compound; symmetry; case; method; remark; result
Y2ZnPt3; R-3m; at the lattice parameters of Y2ZnNi3; HISS; -; density of states N(E) averaged over approximately EF ± 0.2 eV 0.319 states/eV per atom
Ni2C; I4/mcm; -; LDA; -; density of states N(E) averaged over approximately EF ± 0.2 eV 0.413 states/eV per atom
Sr4ZnAu; P4/mmm; -; r2SCAN; -; density of states N(E) averaged over approximately EF ± 0.2 eV 1.349 states/eV per atom
InAl2Sn; Fm-3m; -; PBEsol; doubtful; "density of states N(E) averaged over approximately EF ± 0.2 eV 0.444 states/eV per atom; average vF 12.17 10⁵ m/s"
Ta7Pt; I4/mmm; uniaxial strain ε = -1% along [100]; OFR2; -; density of states N(E) averaged over approximately EF ± 0.2 eV 0.706 states/eV per atom
Hf3ZrN2; Amm2; -; HSE06; -; density of states N(E) averaged over approximately EF ± 0.2 eV 0.347 states/eV per atom
FeB-type TiSi; -; -; r²SCAN-L; -; density of states N(E) averaged over approximately EF ± 0.2 eV 0.304 states/eV per atom
Lu2PdAg; P4/mmm; at the lattice parameters of Y2PdAg; PBEsol; -; density of states N(E) averaged over approximately EF ± 0.2 eV 0.671 states/eV per atom
TiMo5; Cmmm; -; vdW-DF3-opt2; -; density of states N(E) averaged over approximately EF ± 0.2 eV 0.480 states/eV per atom
ZrAgGa2; P4/mmm; -; rev-vdW-DF2; -; "density of states N(E) averaged over approximately EF ± 0.2 eV 0.366 states/eV per atom; average vF 6.192 10⁵ m/s"
Zr2Nb2CN3; Cmmm; -; HSEsol; -; density of states N(E) averaged over approximately EF ± 0.2 eV 0.268 states/eV per atom
Cu2Te2S; C2/m; -; PBEsol; -; density of states N(E) averaged over approximately EF ± 0.2 eV 0.456 states/eV per atom
CrGa2S4; P-3m1; (0001) plane strained biaxially by -0.75%; r²SCAN+rVV10; -; "density of states N(E) averaged over approximately EF ± 0.2 eV 0.514 states/eV per atom; degree of spin polarisation around EF 77.12 %; largest local spin magnetic moment μ_spin 3.483 Bohr magnetons; energy difference ΔE with respect to the unstrained lattice 0.918 meV per atom; half-trace of the in-plane stress tensor (compression negative) -0.989 GPa"
PdAuCu2; R3m; -; r2SCAN; -; "density of states N(E) averaged over approximately EF ± 0.2 eV 0.368 states/eV per atom; average vF 7.986 10⁵ m/s"
Ge3C; R3m; -2.25% uniaxial deformation along [11-20], cell otherwise fixed; GFN1-xTB (tight binding); -; "density of states N(E) averaged over approximately EF ± 0.2 eV 0.127 states/eV per atom; energy difference ΔE with respect to the unstrained lattice 3.769 meV per atom; tension-positive uniaxial stress -2.979 GPa"
ScSi; Cmcm; on the lattice of YSi; HSE06; -; "density of states N(E) averaged over approximately EF ± 0.2 eV 0.460 states/eV per atom; average vF 5.052 10⁵ m/s"